Calculations on SiH2(NEt2)2 adsorbed on bare bixbyite In2O3(111) (coverage 0.56 per nm², reacted: split into SiC8H21N2 (on O) and H (on O), 1 Si-H bond opened) with RPBE-D3//r2SCAN+rVV10 (remark: not checked against measurements; electrons probably enter the slab's conduction band, so it's sensitive to the cell and method; other products may be lower) yield an energy change on reactive adsorption of the gas-phase molecule (negative if exothermic) of -2.55 eV.
Calculations on InSb (space group F-43m) doped with 9.0×10²⁰ cm⁻³ C occupying 6.25% of the Sb sublattice (ordered neutral dopants, r2SCAN+rVV10 lattice parameters of the pristine host, spin-orbit coupling neglected) with TASK on r2SCAN geometries (remark: not checked against measurements) yield a ratio of free-hole concentration to dopant concentration of 1.
With rev-vdW-DF2, we obtain for the band of the umbrella of CH3 bonded to Ru and Si (2 modes per cell) at the reacting site before the step SiMe3* → SiMe2* + Me* (earlier: SiMe3(NMe2) dissociates at its bond to NMe2) on bare Ru(0001) (1.0 nm² cell) (remark: not checked against measurements) an out-of-plane IR intensity per cell of 1.2 km/mol.
With r2SCAN+rVV10//rev-vdW-DF2, we obtain for the reaction MoH2Cp2* → MoHCp2* + H* on Si-terminated tetragonal MoSi2(112) precovered with 7.3 H per nm² (cell cross-section 1.65 nm^2) (remark: the same calculation in rev-vdW-DF2 missed its lab check on clean surfaces' barriers; the surface itself rearranges) a forward activation barrier from the adsorbed reactant of 0.71 eV.
With DFT (r2SCAN), we obtain for interfacial Cr in the Mo(110)/Ti-TiN(111) coincidence interface (Ti-terminated TiN) (lowest-energy site, one solute atom per 0.98 nm², 14:13 surface unit cell match, twist angle 0.8°, TiN strain 0.2% and -2.7%) (remark: an idealized interface, with no sites tried inside the TiN) a distance from the Cr solute to the nearest Mo atom of 2.66 Å, a distance from the Cr solute to the nearest Ti atom of 2.73 Å, a distance from the Cr solute to the nearest N atom of 3.62 Å, a Bader charge of the Cr solute of 0.04 e, a Hirshfeld spin moment of the Cr solute of 1.99 Bohr magnetons and an atomic volume of the Cr solute (Voronoi) of 15.9 Å3.
With r2SCAN on HSE06 geometries, we obtain for the Bi–Au complex (Bi_Si–Au_Si) in diamond cubic Si (charge -1, spin 1/2, about C1 symmetry, nucleus: Au with 3 Si at 2.35 to 2.38 Å and 1 Bi at 2.78 Å, part of the defect, 2.38 Å from the atom with the most spin) (remark: transition-metal guests' couplings missed their lab check; the orbital term is left out, and may be large) an isotropic HFCC of gold-197 of -43.2 MHz and a b(¹⁹⁷Au) (A∥ = A_iso + 2b) of 18.9 MHz.
Calculations on an O atom (bonded to 3 Ga; 3.71 Å from the defect) at an O vacancy holding one H (charge +1; as H on metal; the missing O was bonded to 3 Ga; nearest metals Ga at 1.6 Å, Ga at 2.7 Å, Ga at 3.2 Å, Ga at 3.4 Å and Zn at 3.4 Å) in amorphous gallium zinc oxide with an atomic Ga:Zn ratio of 2:1 with DFT (r2SCAN) (remark: not checked against measurements; a learned potential made the glass; without the cell's charged background, about 0.2 eV higher per unit of positive charge; with the core hole its sign may differ) yield an initial-state O 1s core-level shift (CLS) from the mean O binding energy in the defect-free film of 0.24 eV and a defect-induced initial-state shift in the O 1s binding energy of the same atom of 0.02 eV.
With harmonic transition-state theory on RPBE//rev-vdW-DF2, we obtain for the dissociation of adsorbed AlI₃ into adsorbed AlI₂ and I on Al/Rh-terminated RhAl(110) at a preadsorbed Rh coverage of 15.8 nm⁻² (cell cross-section 1.01 nm^2) (remark: the surface itself rearranges; a bond is so stretched that an adsorbate may be little more than its pieces; an adsorbed state may be short-lived; it may split as it lands; a ligand has nearly left the adsorbed molecule; may be too fast, as any rise to the separated fragments isn't counted) a log10 kf(200 °C) in s⁻¹ of 9.6, a log10 kf(300 °C) in s⁻¹ of 10.1 and a log10 kf(400 °C) in s⁻¹ of 10.5.